## WSe3 (space group P-42_1m)
PBE results
remark: without LO-TO splitting
maximum zone-center phonon frequency (no LO-TO splitting): 345 cm⁻¹